Calculations on ordered AlP₀.₇₅As₀.₂₅ (Cm, monoclinic) (-1.2% uniaxial deformation along [010]) with r2SCAN meta-GGA yield a lattice parameter along the a axis of 12.96 Å, a b of 3.858 Å, a unit-cell edge length c of 6.789 Å, a mass density of 2.736 g/cc, a mean nearest-neighbour distance of 2.374 Å and a d_min(As–first shell) of 2.420 Å.
Calculations on SnGeSeTe (R3m, rhombohedral) (ε_biax = -1.5% in the (0001) plane) with DFT (PBEsol) yield a ΔE vs. the undeformed cell of 3.476 meV/atom and a mean in-plane normal stress in the tension-positive convention of -1.353 GPa.
Calculations on SrAg₄PSb (R3m, rhombohedral) with PET-OMat-S (machine-learned potential) (remark: without LO-TO splitting) yield a highest-frequency Γ mode without LO–TO splitting of 200 1/cm.
With DFT (PBEsol), we obtain for CuTaS₃ (Pnma, orthorhombic) (ε_biax = +1.2% in the (001) plane) a hole effective mass (harmonic mean over directions) of 1.146 m_0, a ΔE vs. the undeformed cell of 1.870 meV/atom and a mean in-plane normal stress in the tension-positive convention of 1.398 GPa.
Calculations on Hf2ZrTiO8 (P-42m) (-0.5% biaxial strain in the (001) plane) with HSE06 hybrid DFT yield a calculated minimum vertical band gap of 5.246 eV.
Calculations on Cu₆AlBi (Pmm2, orthorhombic) with PET-OMat-S (machine-learned potential) yield a compression modulus of 96 GPa.
With DFT (PBE), we obtain for TaSiC₂ (P3m1, trigonal) (+2.25% uniaxial deformation along [0001]) a mean strain normal to the load axis of -0.452 %.
Calculations on GaAlAsSb (P3m1, trigonal) (+1.6% uniaxial deformation along [0001]) with DFT (PBE) (remark: without LO-TO splitting) yield a highest-frequency Γ mode without LO–TO splitting of 309 1/cm.
With DFT (PBEsol), we obtain for InAlPAs (Pmm2, orthorhombic) (in the unit cell of InGaPAs) a wavenumber of the lowest-lying optical phonon at the Brillouin zone centre (negative if imaginary) of 76.49 1/cm.
Experimentally, CdSiO3 (monoclinic, P21/c) has a density of 5.1 g/cm³ (298 K). Calculations on cadmium metasilicate (C2/m, monoclinic) with DFT (PBE) yield a lattice parameter along the a axis of 13.90 Å, a b of 2.995 Å, a unit-cell edge length c of 6.068 Å, a mass density of 4.986 g/cc, a mean nearest-neighbour distance of 1.758 Å and a conventional-cell β of 96.56 °.
With PBE+U, we obtain for Sr₂NiGe₂O₇ (P2₁2₁2, orthorhombic) a lattice parameter along the a axis of 8.172 Å, a b of 8.402 Å and a unit-cell edge length c of 5.362 Å.
Measurements on unstrained BaTiO3 (perovskite, P4mm) find a band gap of 3.3 eV (approximate). Calculations on tetragonal barium titanate (P4mm, tetragonal) (in the unit cell of PbTiO₃) with GW (G₀W₀@PBE) yield a calculated energy band gap of 3.58 eV.